Calculated properties

We ran DFT-PBEsol on Sr2AgCuO4 (C2/m) and found that its formation energy is -1.64 eV atom⁻¹.
We ran DFT-PBEsol on RbBaSb (F-43m) and found that its formation energy is -0.71 eV atom⁻¹.
When Cs2KAl3Bi3H3 (R3) is calculated with SevenNet-l3i5 (machine-learned potential), the formation energy is -0.28 eV atom⁻¹.
We ran MS2 on Cd2Y (Fd-3m) and found that its formation energy is -0.34 eV atom⁻¹.
When InGaSbAs (P3m1) is calculated with DFT (r2SCAN), the formation energy is -0.25 eV atom⁻¹.
When Ga4SeSTe4 (P1) is calculated with WC (remark: doubtful: it includes the strain energy of another functional's geometry), the formation energy is -0.37 eV atom⁻¹.
When CaBiPO6 (P312) is calculated with DFT (r2SCAN), the formation energy is -1.92 eV atom⁻¹.
When SrHfF6 (Fm-3m) is calculated with SCAN+rVV10, the formation energy is -4.17 eV atom⁻¹.
We ran r2SCAN+SOC on NbZr3C2N2 (Cmmm) and found that its formation energy is -1.42 eV atom⁻¹.
When Cs4AuBr3 (Cmmm) is calculated with PET-OMAD-S (machine-learned potential), the formation energy is -1.44 eV atom⁻¹.
We ran vdW-DF-cx on MgPbSe2 (P-3m1) and found that its formation energy is -0.94 eV atom⁻¹.
When K3MgCuBiO6 (C2) is calculated with rev-vdW-DF2 (remark: doubtful: it includes the strain energy of another functional's geometry), the formation energy is -1.54 eV atom⁻¹.
We ran r2SCAN+D3(BJ)-ATM on Zn3CdO2SeS (P1) (remark: doubtful: it includes the strain energy of another functional's geometry) and found that its formation energy is -1.14 eV atom⁻¹.
We ran DFT-PBEsol on A15 V3Au and found that its formation energy is -0.09 eV atom⁻¹.
When Cu2MnZrSe4 (Fmm2) is calculated with PET-OMat-S+D3(BJ) (machine-learned potential), the formation energy is -0.53 eV atom⁻¹.
We ran PET-MAD-S 1.6 (machine-learned potential) on Ga3AlBN5 (R3m) and found that its formation energy is -0.77 eV atom⁻¹.